DFT results

Pb2HfRuO6 (P4/mmm, tetragonal), under an applied pressure of 5 GPa by DFT (PBEsol) => net magnetic moment μ 0.1 μ_B/atom
ZrTa2Ni3Si6 (Immm, orthorhombic) by DFT (PBE) => net magnetic moment μ 0.0 μ_B/atom